r2SCAN ΔSCF on r2SCAN+rVV10 geometries run on α-cristobalite SiO2(101) with 4.9 Q³ silanols/nm², C atom (in C2H6NSi; bonded to 3 H and N) of the adsorbed product of the step O-SiH(NMe2)2* → O-SiH(NMeCH2)* + HNMe2 (earlier: SiH(NMe2)3 binds at O-H and loses NMe2 as HNMe2), coverage 0.61 per nm² (remark: not checked against measurements; the product may have lower forms) finished: C 1s core-level shift relative to C bonded to 3 H and N in gas-phase SiH(NMe2)3 = 0.26 eV
PBEsol ΔSCF on r2SCAN+rVV10 geometries run on Si(100)-(2×1), with one H on each dimer atom, C atom (in C9H24HfN3; bonded to 3 H and N; one of 3 alike) of the adsorbed product of the step Si-H* + Hf(NEtMe)4 → Si-Hf(NEtMe)3* + HNEtMe, coverage 0.85 per nm² (remark: not checked against measurements; the product may have lower forms) finished: C 1s CLS referenced to C bonded to 3 H and N in free Hf(NMeEt)4, average of 4 like atoms = -0.47 eV
r2SCAN ΔSCF on r2SCAN+rVV10 geometries run on (-111)-oriented monoclinic HfO2 after surface hydroxylation (2.3 × 10¹⁴ terminal and 2.3 × 10¹⁴ bridging OH groups/cm²), C atom (bonded to 3 H and Si; one of 3 alike) of intact adsorbed SiMe3F, coverage 0.76 per nm² (remark: not checked against measurements; at best metastable, as a reacted form is lower) finished: core-level C 1s binding-energy shift (relative to C bonded to 3 H and Si in gaseous SiMe3F) = -0.09 eV, initial-state part of the C 1s shift (relative to C bonded to 3 H and Si in gaseous SiMe3F) = 0.73 eV, final-state (screening) part of the C 1s shift (relative to C bonded to 3 H and Si in gaseous SiMe3F) = -0.82 eV
PBEsol ΔSCF on r2SCAN+rVV10 geometries run on bare Cu(111) surface, C atom (bonded to 3 H and C) of intact adsorbed (1,3-cyclohexadiene)(methylcyclopentadienyl)iridium, coverage 0.67 per nm² (remark: not checked against measurements; partly dissociated, with a bond stretched by over 18%) finished: core-level C 1s binding-energy shift (relative to C bonded to 3 H and C in gaseous Ir(MeCp)(chd), after adding the adsorbate-free surface's work function) = -1.00 eV